| compound | system | theory | remark | NQCC C_Q for ¹⁷O [MHz] | quadrupole asymmetry parameter η |
|---|---|---|---|---|---|
| amorphous InGaZnO₄ with a low mass density of 5.24 g cm⁻³ | O atom (bonded to 1 In, 1 Ga and 1 Zn; 3.69 Å from the defect) at interstitial H (charge -1; as H on metal; nearest metals In at 1.8 Å, In at 2.9 Å, Zn at 3.3 Å, In at 3.4 Å and Zn at 3.5 Å) | DFT (r2SCAN) | such values missed their lab check; a learned potential made the glass; usually not the lowest form at this charge | 4.44 | 0.28 |